Calculated properties

HSE06 on r2SCAN geometries run on amorphous InGaZnO4 of low density (4.75 g/cm³), O atom (neighbours Ga at 1.86 Å (which has 4 O), Zn at 1.99 Å (4 O), In at 2.34 Å (6 O), In at 2.44 Å (5 O); 2.9 Å from the defect) at an O vacancy holding one H (charge -1; as H on metal; the missing O was bonded to 2 In and 1 Zn; nearest metals Zn at 1.8 Å, In at 2.3 Å, In at 2.3 Å, Ga at 3.2 Å and Ga at 3.7 Å) (remark: such values missed their lab check; a learned potential made the glass; metals trap two of the electrons, and in HSE06 such forms are almost never as stable as charge +1) finished: quadrupole coupling C_Q of ¹⁷O = -3.74 MHz, field-gradient asymmetry η = 0.52